Calculated properties

Q: What does PET-OMat-S (machine-learned potential) give for Ti2TaNbO8 (space group Pm) (+1.6% biaxial strain in the (100) plane)?
A: The volume is 11.7 A^3/atom.